Calculated properties

Compound; Symmetry; System; Functional; Remark; Result
VSn2S6; P-3m1; at 1 GPa; LDA; -; "degree of spin polarisation around EF 76.13 %; max. atomic spin moment ms 1.371 μB"
Pt4GeV; P-6m2, no. 187; under biaxial strain of -1.2% in the (0001) plane; r2SCAN; -; "degree of spin polarisation around EF 51.74 %; max. atomic spin moment ms 1.583 μB; E_strain 5.821 meV/atom; mean in-plane stress σ∥ (positive = tensile) -4.991 GPa"
MnSe; P6_3/mmc, no. 194; -; PBE; not the ground state; "degree of spin polarisation around EF 1.36 %; max. atomic spin moment ms 3.815 μB"
Li8VO6; R-3, no. 148; -; r2SCAN; doubtful; degree of spin polarisation around EF 100 %
Pb2MnN2; I4/mmm, no. 139; -; rev-vdW-DF2; doubtful; degree of spin polarisation around EF 64.85 %
RuAg; Cmmm, no. 65; -; PBEsol; doubtful; degree of spin polarisation around EF 3.52 %
Sr2TiRuO6; P4/mmm, no. 123; 4 GPa; PBEsol; doubtful; "degree of spin polarisation around EF 19.88 %; max. atomic spin moment ms 0.364 μB"
Fe2CuNi; R-3m, no. 166; -; PBEsol; doubtful; degree of spin polarisation around EF -45.06 %
TaVO4; Cmmm, no. 65; 5 GPa; PBE; -; "degree of spin polarisation around EF 89.11 %; max. atomic spin moment ms 1.964 μB"
L21 VMn2Al; -; -; r2SCAN; doubtful: the average over energy may be far from the value at the Fermi level itself, and can even change the other way; degree of spin polarisation around EF 4.14 %
Heusler TiCo2Sn; Fm-3m; -; PBE; doubtful: the average over energy may be far from the value at the Fermi level itself, and can even change the other way; degree of spin polarisation around EF 77.71 %
Mn2Fe2CoNi3; P4mm; at 5 GPa; PBEsol; doubtful; degree of spin polarisation around EF 19.08 %
La2MnAlO6; P4/mmm, no. 123; 8 GPa; PBEsol; doubtful; degree of spin polarisation around EF -57.27 %
CoRu; R-3m, no. 166; -; PBE; "not the ground state; doubtful"; "degree of spin polarisation around EF -4.60 %; max. atomic spin moment ms 0.866 μB"
TaCrN2; Pmm2, no. 25; same cell size and shape as TaWN2; PBE; doubtful; degree of spin polarisation around EF 67.08 %
Ru3HgC; Pm-3m, no. 221; -1% uniaxial strain parallel to [110]; PBE; doubtful; "degree of spin polarisation around EF -25.84 %; max. atomic spin moment ms 0.187 μB"
γ′-Fe3NiN; -; +0.75% uniaxial strain parallel to [110]; PBEsol; -; "degree of spin polarisation around EF -45.72 %; max. atomic spin moment ms 2.283 μB; E_strain 0.244 meV/atom; σ_uniaxial (tensile > 0) 1.539 GPa"
KLaRu2S6; P4/mmm, no. 123; -; PBE; doubtful; "degree of spin polarisation around EF -1.62 %; max. atomic spin moment ms 0.939 μB"
VGe3; Pm-3n; -; PW91; doubtful; degree of spin polarisation around EF -14.56 %
MoZrTaSe6; -; 2D sheet; WC; doubtful; degree of spin polarisation around EF -6.24 %
CoSb2S4; -; 2D sheet; PBE; doubtful; degree of spin polarisation around EF 82.09 %
YTi4Cu3O12; Im-3; +1.6% uniaxial strain along [111]; PBEsol; doubtful: the average over energy may be far from the value at the Fermi level itself, and can even change the other way; degree of spin polarisation around EF -65.76 %
H2PbFe2As2O10; C2/m, no. 12; under biaxial strain of -2% in the (100) plane; PBE; -; "degree of spin polarisation around EF -19.84 %; max. atomic spin moment ms 3.772 μB; mean in-plane stress σ∥ (positive = tensile) -3.196 GPa"
Co2Pd2Mn; R3m, no. 160; -; PBEsol; -; "degree of spin polarisation around EF -30.24 %; max. atomic spin moment ms 3.317 μB"
MnZn; Pm-3m; -; PBE; "not the ground state; doubtful"; degree of spin polarisation around EF -18.47 %
VSnSe4; -; 2D sheet, +1% uniaxial strain along the shortest lattice vector; PBE; doubtful; "degree of spin polarisation around EF 59.16 %; max. atomic spin moment ms 0.953 μB"
Fe2Co3Ag3; P4mm, no. 99; +1.5% uniaxial strain parallel to [001]; LDA; doubtful; degree of spin polarisation around EF -55.28 %
IrRh2Co9; P-62m, no. 189; under biaxial strain of +2.25% in the (0001) plane; LDA; -; "degree of spin polarisation around EF -21.60 %; max. atomic spin moment ms 1.712 μB"
Fe3Mn6GeSi2; P-3m1; -; PBEsol; -; "degree of spin polarisation around EF 15.47 %; max. atomic spin moment ms 2.131 μB"
Ba2Mn3As2O2; I4/mmm; on the lattice of Ba2Zn3As2O2; PBE; -; "degree of spin polarisation around EF 1.82 %; max. atomic spin moment ms 3.809 μB"
Na2NiCl4; I4_1/amd, no. 141; under biaxial strain of +3% in the (001) plane; PBEsol; doubtful; degree of spin polarisation around EF -99.57 %
LaTiAl2O6; P4/nbm, no. 125; -; PBEsol; doubtful: the average over energy may be far from the value at the Fermi level itself, and can even change the other way; degree of spin polarisation around EF 93.78 %